PBE predicts that rock-salt ScSb (Fm-3m) (remark: without LO-TO splitting) has a highest Γ-point phonon frequency of 207 cm^-1.